Simulation summary

compound; space group; system; method; result
cubic SrTcO3; -; -; r2SCAN meta-GGA; effective mass of electrons 1.40 m_e
Cu3Cr2O8; P-1; -; r2SCAN+U; theoretical band gap Eg 0.09 eV
C6H16GaNO; P21; -; HSE06 hybrid DFT; theoretical band gap Eg 6.12 eV
full-Heusler Pd2HfSn; -; -; r2SCAN meta-GGA; "shortest Pd–Hf bond length 2.84 Å; shortest Pd–Sn bond length 2.84 Å"
RbSr2NpO6; P21/c; neptunium-237 Mössbauer spectra; r2SCAN meta-GGA; "δIS (Np, rel. to NpAl2) -83 mm/s; Np quadrupole coupling constant 51.14 mm/s; principal EFG component Vzz at the Np site 26.1 ×10²¹ V/m²; asymmetry parameter of the electric field gradient at Np 0.85"
RbBCl3; Pnnm; -; r2SCAN+rVV10; "mean Rb Bader volume 26.8 Å3; mean B Bader volume 4.4 Å3; mean Cl Bader volume 29.8 Å3"
Sr3AgBiO6; R-3c; -; r2SCAN meta-GGA; "elastic stiffness constant C11 135 GPa; elastic stiffness constant C12 68.7 GPa; elastic stiffness constant C13 56.2 GPa; elastic stiffness constant C33 193 GPa; elastic stiffness constant C44 42.5 GPa; elastic stiffness constant C14 -4.4 GPa"
Y3Mg3RhIr2; P-62m; -; r2SCAN meta-GGA; worst-axis resistivity scaling figure of merit ρ0 × λ 21.4 ×10⁻¹⁶ Ω m²